Simulation summary

At the HSE06 level, cadmium substituting for aluminum in In5AlP4As2 (Pm) (1 in every 4 substituted) shows a substitution energy of 2.0 eV.